| compound | system | functional | remark | energy relative to the polar orthorhombic Pca2_1 film [meV per formula unit] |
|---|---|---|---|---|
| antipolar Pbca phase of ZrO2 with Ca substituted on 3.12% of the cation sites and 1.56% of the O sites vacant for charge compensation | clamped to the polar phase's (111) plane at 0% biaxial strain, in its own lowest orientation, one quasi-random Zr31CaO63 cell | HSE06 on r2SCAN+rVV10 geometries | not checked against measurements | -5.1 |
| non-polar orthorhombic (Pbcn) HfO2 with Ba on 3.12% of the cation sites and compensating vacancies on 1.56% of the O sites | clamped to the polar phase's (001) plane at -3% biaxial strain, in its own lowest orientation, one quasi-random Hf31BaO63 cell | DFT (r2SCAN) | not checked against measurements | -33.6 |
| monoclinic (P21/c) HfO2 with Sr on 3.12% of the cation sites and compensating vacancies on 1.56% of the O sites | clamped to the polar phase's (111) plane at 0% biaxial strain, in its own lowest orientation, one quasi-random Hf31SrO63 cell | DFT-LDA | not checked against measurements; the monoclinic phase is strongly distorted | 63.3 |
| polar Pca2₁ phase of ZrO2 with 6.25 cat.% Y and 6.25 cat.% Ta | clamped to the polar phase's (001) plane at +2% biaxial strain, in its own lowest orientation, one quasi-random Zr28Y2Ta2O64 cell | r2SCAN+rVV10 | not checked against measurements | -10.9 |
| silicon-doped HfO2, antipolar orthorhombic phase (Pbca), dopant concentration 6.25% of cation sites | clamped to the polar phase's (001) plane at -1% biaxial strain, in its own lowest orientation, one quasi-random Hf30Si2O64 cell | HSE06 on r2SCAN+rVV10 geometries | not checked against measurements | 14.0 |
| ZrO2, polar orthorhombic phase (Pca21) | clamped to the polar phase's (111) plane at +2% biaxial strain, in its own lowest orientation | DFT-LDA | not checked against measurements | 0.0 |
| yttrium-doped Hf0.5Zr0.5O2, monoclinic P21/c polymorph, 6.25% cation-site substitution, 1.56% of O sites vacant as compensation | clamped to the polar phase's (001) plane at 0% biaxial strain, in its own lowest orientation, one quasi-random Hf15Zr15Y2O63 cell | DFT (PBEsol) | not checked against measurements | -37.2 |
| antipolar Pbca phase of ZrO2 with Sc substituted on 6.25% of the cation sites and 1.56% of the O sites vacant for charge compensation | clamped to the polar phase's (111) plane at +2% biaxial strain, in its own lowest orientation, one quasi-random Zr30Sc2O63 cell | DFT (PBEsol) | not checked against measurements | -0.2 |
| antipolar orthorhombic (Pbca) ZrO2 with Ba on 3.12% of the cation sites and compensating vacancies on 1.56% of the O sites | clamped to the polar phase's (001) plane at +3% biaxial strain, in its own lowest orientation, one quasi-random Zr31BaO63 cell | DFT (PBEsol) | not checked against measurements | -30.3 |
| tetragonal (P42/nmc) Hf0.5Zr0.5O2 with Gd on 6.25% of the cation sites and compensating vacancies on 1.56% of the O sites | clamped to the polar phase's (111) plane at 0% biaxial strain, in its own lowest orientation, one quasi-random Hf15Zr15Gd2O63 cell | DFT (PBEsol) | the same calculation in r2SCAN+rVV10 missed its lab check; the tetragonal cell is distorted, and is tetragonal only on average | 15.2 |
| calcium-doped Hf0.5Zr0.5O2, monoclinic P21/c polymorph, 3.12% cation-site substitution, 1.56% of O sites vacant as compensation | clamped to the polar phase's (001) plane at 0% biaxial strain, in its own lowest orientation, one quasi-random Zr16Hf15CaO63 cell | DFT (PBEsol) | not checked against measurements | -42.6 |
| P42/nmc tetragonal Hf0.5Zr0.5O2 containing 6.25% silicon on the metal sites | clamped to the polar phase's (001) plane at -2% biaxial strain, in its own lowest orientation, one quasi-random Hf15Zr15Si2O64 cell | DFT (r2SCAN) | the same calculation in r2SCAN+rVV10 missed its lab check; the tetragonal cell is distorted, and is tetragonal only on average | -40.9 |
| antipolar orthorhombic (Pbca) Hf0.5Zr0.5O2 | clamped to the polar phase's (001) plane at +3% biaxial strain, in its own lowest orientation, one quasi-random Hf16Zr16O64 cell | DFT-LDA | not checked against measurements | -30.2 |
| antipolar Pbca phase of Hf0.5Zr0.5O2 with Al substituted on 6.25% of the cation sites and 1.56% of the O sites vacant for charge compensation | clamped to the polar phase's (001) plane at 0% biaxial strain, in its own lowest orientation, one quasi-random Hf15Zr15Al2O63 cell | DFT (r2SCAN) | not checked against measurements | 6.6 |
| ZrO2:Gd (Pca2₁, 6.25% cation-site substitution, 1.56% of O sites vacant for charge balance) | clamped to the polar phase's (001) plane at -1% biaxial strain, in its own lowest orientation, one quasi-random Zr30Gd2O63 cell | r2SCAN+rVV10 | not checked against measurements | 0.0 |
| ZrO2:Al (Pca2₁, 6.25% cation-site substitution, 1.56% of O sites vacant for charge balance) | clamped to the polar phase's (111) plane at 0% biaxial strain, in its own lowest orientation, one quasi-random Zr30Al2O63 cell | r2SCAN+rVV10 | not checked against measurements | 0.0 |
| orthorhombic (oIII, Pca2_1) HfO2 with 3.12% of its oxygen sites left vacant without charge compensation | clamped to the polar phase's (111) plane at -2% biaxial strain, in its own lowest orientation, Hf32O62 cell | r2SCAN+rVV10 | not checked against measurements | -0.3 |
| tetragonal (P42/nmc) phase of HfO2 doped with Mg on 3.12% of cation sites, with 1.56% of the O sites vacant for charge compensation | clamped to the polar phase's (111) plane at +3% biaxial strain, in its own lowest orientation, one quasi-random Hf31MgO63 cell | HSE06 on r2SCAN+rVV10 geometries | the same calculation in r2SCAN+rVV10 missed its lab check; the tetragonal cell is distorted, and is tetragonal only on average | 3.0 |
| gallium-doped Hf0.5Zr0.5O2, monoclinic P21/c polymorph, 6.25% cation-site substitution, 1.56% of O sites vacant as compensation | clamped to the polar phase's (001) plane at -3% biaxial strain, in its own lowest orientation, one quasi-random Hf15Zr15Ga2O63 cell | HSE06 on r2SCAN+rVV10 geometries | not checked against measurements | -53.7 |
| monoclinic (P21/c) HfO2 with Ca on 3.12% of the cation sites and compensating vacancies on 1.56% of the O sites | clamped to the polar phase's (111) plane at -2% biaxial strain, in its own lowest orientation, one quasi-random Hf31CaO63 cell | DFT (PBEsol) | not checked against measurements; the monoclinic phase is strongly distorted | 7.6 |
| germanium-doped ZrO2, antipolar orthorhombic phase (Pbca), dopant concentration 6.25% of cation sites | clamped to the polar phase's (111) plane at -1% biaxial strain, in its own lowest orientation, one quasi-random Zr30Ge2O64 cell | r2SCAN+rVV10 | not checked against measurements | 5.0 |
| polar orthorhombic (Pca21) HfO2 with Ce on 6.25% of the cation sites | clamped to the polar phase's (001) plane at -2% biaxial strain, in its own lowest orientation, one quasi-random Hf30Ce2O64 cell | HSE06 on r2SCAN+rVV10 geometries | not checked against measurements | -33.1 |
| antipolar orthorhombic (Pbca) Hf0.5Zr0.5O2 with Ge on 6.25% of the cation sites | clamped to the polar phase's (111) plane at 0% biaxial strain, in its own lowest orientation, one quasi-random Hf15Zr15Ge2O64 cell | DFT (PBEsol) | not checked against measurements | 12.3 |
| Hf0.5Zr0.5O2:Sc (Pca2₁, 6.25% cation-site substitution, 1.56% of O sites vacant for charge balance) | clamped to the polar phase's (111) plane at -1% biaxial strain, in its own lowest orientation, one quasi-random Hf15Zr15Sc2O63 cell | DFT (r2SCAN) | not checked against measurements | -0.6 |
| titanium-doped HfO2, antipolar orthorhombic phase (Pbca), dopant concentration 6.25% of cation sites | clamped to the polar phase's (001) plane at -1% biaxial strain, in its own lowest orientation, one quasi-random Hf30Ti2O64 cell | DFT (PBEsol) | not checked against measurements | -20.4 |
| monoclinic ZrO2, space group P21/c, with Si substituted on 6.25% of the cation sublattice | clamped to the polar phase's (111) plane at +1% biaxial strain, in its own lowest orientation, one quasi-random Zr30Si2O64 cell | r2SCAN+rVV10 | not checked against measurements; the polar phase is strongly distorted; the monoclinic phase is strongly distorted | 52.3 |
| polar orthorhombic (Pca21) Hf0.5Zr0.5O2 with Ce on 6.25% of the cation sites | clamped to the polar phase's (111) plane at -3% biaxial strain, in its own lowest orientation, one quasi-random Hf15Zr15Ce2O64 cell | r2SCAN+rVV10 | not checked against measurements | -0.7 |
| polar orthorhombic (Pca21) ZrO2 with Sr on 3.12% of the cation sites and compensating vacancies on 1.56% of the O sites | clamped to the polar phase's (111) plane at +2% biaxial strain, in its own lowest orientation, one quasi-random Zr31SrO63 cell | r2SCAN+rVV10 | not checked against measurements | 0.0 |
| antipolar Pbca phase of Hf0.5Zr0.5O2 with Mg substituted on 3.12% of the cation sites and 1.56% of the O sites vacant for charge compensation | clamped to the polar phase's (001) plane at -2% biaxial strain, in its own lowest orientation, one quasi-random Zr16Hf15MgO63 cell | DFT (r2SCAN) | not checked against measurements | -40.1 |
| antipolar orthorhombic (Pbca) Hf0.5Zr0.5O2 with Ti on 6.25% of the cation sites | clamped to the polar phase's (001) plane at -1% biaxial strain, in its own lowest orientation, one quasi-random Hf15Zr15Ti2O64 cell | DFT (r2SCAN) | not checked against measurements | -15.7 |
| HfO2 (T phase, P42/nmc symmetry) | clamped to the polar phase's (001) plane at +1% biaxial strain, in its own lowest orientation | HSE06 on r2SCAN+rVV10 geometries | the same calculation in r2SCAN+rVV10 missed its lab check | 83.4 |
| polar orthorhombic (Pca21) ZrO2 with Y on 6.25% of the cation sites and compensating vacancies on 1.56% of the O sites | clamped to the polar phase's (001) plane at -3% biaxial strain, in its own lowest orientation, one quasi-random Zr30Y2O63 cell | HSE06 on r2SCAN+rVV10 geometries | not checked against measurements | -55.7 |